TaMoS4 (C2/m) by PBE+D3(BJ) => average interlayer distance d 5.963 Å
Se₄VW (P6̄m2, #187), neutral missing selenium atom (next to 3 W), periodic cell with 24 atoms by PBE+D3(BJ) => average outward movement of the atoms coordinating the defect site -0.068 Å, largest displacement of a host atom 0.092 Å